Calculated properties

Formula, Space group, Theory, Result
Ta2Sb5S12, C2/m, r2SCAN+rVV10, modulus of hydrostatic compression 20.8 GPa; A_U 11
orthorhombic CoNiZn4, Cmmm, r2SCAN meta-GGA, modulus of hydrostatic compression 94.2 GPa
tetragonal Ag2CuTeSe4, I-4, r2SCAN+rVV10, modulus of hydrostatic compression 55.9 GPa; A_U 1.0
TiVMn2, Fm-3m, r2SCAN meta-GGA, modulus of hydrostatic compression 63.8 GPa
tetragonal Ti2ON, P4/mmm, r2SCAN meta-GGA, modulus of hydrostatic compression 221 GPa
AgZn6In, Pmm2, r2SCAN meta-GGA, modulus of hydrostatic compression 55.4 GPa; A_U 9.8
VMnCoGa, P-43m, r2SCAN meta-GGA, modulus of hydrostatic compression 84.1 GPa
orthorhombic Ta6W5Mn, Immm, r2SCAN meta-GGA, modulus of hydrostatic compression 201 GPa; A_U 0.07
tetragonal VCr2Si, P42/mmc, r2SCAN meta-GGA, modulus of hydrostatic compression 127 GPa